[r2SCAN with HSE06 band edges] cubic WSnCu6Se8 (F-43m), substitutional Mg impurity at the Cu site (Mg_Cu), in the growth regime where the defect forms most readily (remark: further charges may be stable): formation energy with Fermi level at valence band top (charge +1) = 0.26 eV, formation energy with Fermi level at valence band top (charge 0) = 1.10 eV
[r²SCAN] CePt (Cmcm), (001) surface, ending in CePt over CePt: tensile surface stress averaged over directions = 1.3 N/m
[r²SCAN] tetragonal ZnAgYCa (P4mm), (0 0 1)-oriented surface, top layer Ca, then Zn and, on the other side, top layer Ag, then Y: mean surface energy = 0.97 J/m², mean tensile surface stress averaged over directions = 0.7 N/m
[r²SCAN] BiAlO4 (Cmmm), (331) surface, ending in O over BiAlO2: outer atoms move out from slab middle (O) = 0.19 Å
[r²SCAN] corundum-type Nb2Mg4O9, neutral Nb vacancy (V_Nb), Nb-rich regime: unrelaxed formation energy = 18.50 eV, change of net moment = 1 μB
[HSE06] tetragonal GaAgSiS4 (I-4), substitutional P impurity at the Si site (P_Si): transition level above valence band (+1/-1) = 2.34 eV, transition level below conduction band (+1/-1) = 1.21 eV
[r²SCAN] tetragonal uranium diarsenide (P4/nmm), (1 0 1)-oriented surface, top layer As, then As and U: surface energy = 1.08 J/m2
[HSE06] monoclinic IGZO (P2/m), pair made of a substitutional Hf impurity at the In site and an In vacancy (Hf_In–V_In), compositionally ordered alloy (remark: the host may rearrange around Hf_In–v_In(+1); Hf_In–v_In can rearrange into a lower defect; the host may rearrange around v_In(0)): binding energy (positive if they attract) (Hf_In(+1) + v_In(0) → Hf_In–v_In(+1)) = 0.66 eV
[r2SCAN with HSE06 band edges] K2Cd(SeO3)2 (R-3m), Cd on K's site, in the growth that favours it most: formation energy with Fermi level in mid gap = 1.88 eV
[r2SCAN with HSE06 band edges] tetragonal YBiP2O8 (I-4m2), substitutional Cl impurity at the O site (Cl_O), 8i site at (0.32, 0, 0.1), under the growth conditions most favorable for the defect: formation energy with Fermi level in mid gap = 2.57 eV
[r2SCAN with HSE06 band edges] pyrite-type MgSe2, H interstitial (H_i), in the growth regime where the defect forms most readily (remark: further charges may be stable): formation energy with Fermi level in mid gap = 1.75 eV
[HSE06] 4H-silicon carbide (P6_3mc), migration of the H interstitial, q = -1: migration barrier (within the (0 0 1) plane) = 2.50 eV
[r²SCAN] monoclinic Cr2P5O16 (P2/c), (0 1 0)-oriented surface, top layer 2 P, then 4 O: surface energy = 1.02 J/m2
[r²SCAN] orthorhombic ordered Ta0.75Nb0.25C (Cmmm), (1 1 0)-oriented surface, top layer a half layer of TaNb, then 2 C: surface energy = 3.57 J/m2
[r²SCAN] orthorhombic BeCsAsO4 (Pna2_1), (0 1 0)-oriented surface, top layer O, then Cs, O and Be, from the bulk band edges: ionization energy = 5.91 eV
[r²SCAN] tetragonal FeNb4P (P4/mcc): nearest neighbours (Fe–Fe) = 2.50 Å, nearest neighbours (P–P) = 2.50 Å, nearest neighbours (Nb–Fe) = 2.63 Å
[r²SCAN] PbxRh1−xO2 (x = 0.25) (P4_2/mnm), statistically disordered mixed crystal: formation energy = -0.90 eV/atom
[r2SCAN+rVV10] CdGa2I6 (R3): computed least direct gap with spin-orbit coupling = 2.39 eV
[r2SCAN+rVV10] triclinic C4H14Br4N2Pb (P-1), (-1 1 1)-oriented surface, top layer Br, then HBr, 4 H, H2Br, H, C, HBr, N and C2NH3: outer atoms move out from slab middle (Br) = 0.00 Å
[r²SCAN] chalcopyrite Ga0.5Al0.5N, neutral Al vacancy (V_Al), Al-rich regime: unrelaxed formation energy = 10.12 eV, change of net moment = 3 μB
[r2SCAN+rVV10] triclinic silver(II) hexafluoroantimonate (P-1), (1 0 0)-oriented surface, top layer F, then 2 F: outer atoms move out from slab middle (F) = 0.04 Å
[r2SCAN with HSE06 band edges] TiSnO4 (Cm), Al on Sn's site, site 2a at 0.68 0 0.15, in the growth that favours it most: formation energy with Fermi level at valence band top (charge +1) = 1.55 eV, formation energy with Fermi level at valence band top (charge 0) = 1.71 eV, formation energy with Fermi level at valence band top (charge -1) = 2.28 eV
[HSE06] monoclinic InAgSeS (Cc), (1 1 0)-oriented surface, top layer Se, then In, from the bulk band edges: electron affinity = 4.87 eV
[r²SCAN] cubic SnTa6Sb (Pm-3), (1 1 0)-oriented surface, top layer SnSb, then 2 Ta: work function = 4.48 eV
[r2SCAN with HSE06 band edges] hexagonal NbKS2 (P6_3/mmc), S vacancy (V_S), in the growth regime where the defect forms most readily: formation energy with Fermi level in mid gap = 1.92 eV
[r²SCAN] tetragonal zirconium silicon selenide (P4/nmm), dilute Mn impurity (remark: it replaces Zr; with a chemical potential of -2.5 eV for the replaced atom): heat of solution from its element = 0.44 eV
[HSE06] CuMnO2 (C2/m), (100) surface, ending in O over CuMn, from the bulk band edges: ionization energy = 5.74 eV
[HSE06] monoclinic hafnium oxide (P2_1/c), pair made of a substitutional Sc impurity at the Hf site and a F interstitial (Sc_Hf–F_i) (remark: Sc_Hf–F_i(0) can rearrange into a lower defect; the host may rearrange around Sc_Hf–F_i(0); the host may rearrange around Sc_Hf–F_i(-1); Sc_Hf–F_i can rearrange into a lower defect): transition level above valence band (0/-1) = 1.26 eV, transition level below conduction band (0/-1) = 4.43 eV
[HSE06] low quartz (silica), pair made of a substitutional B impurity at the Si site and a substitutional Zr impurity at the Si site (B_Si–Zr_Si) (remark: the host may rearrange around B_Si–Zr_Si(+1)): binding energy (positive if they attract) (B_Si(+1) + Zr_Si(0) → B_Si–Zr_Si(+1)) = 0.58 eV
[r²SCAN] perovskite RuYO3, neutral O vacancy (V_O), Wyckoff position 8d at (0.19, 0.56, 0.68), in the O-rich limit: formation energy = 4.53 eV
[HSE06] bixbyite indium oxide, pair made of a substitutional Ga impurity at the In site and a F interstitial (Ga_In–F_i) (remark: Ga_In–F_i(+2) can rearrange into a lower defect; Ga_In–F_i can rearrange into a lower defect; F_i(+1) can rearrange into a lower defect; F_i can rearrange into a lower defect): binding energy (positive if they attract) (Ga_In(+1) + F_i(+1) → Ga_In–F_i(+2)) = 0.38 eV
[r2SCAN with HSE06 band edges] orthorhombic strontium zirconate (Pnma), substitutional Li impurity at the Sr site (Li_Sr): transition level above valence band (0/-1) = 0.85 eV, transition level below conduction band (0/-1) = 4.46 eV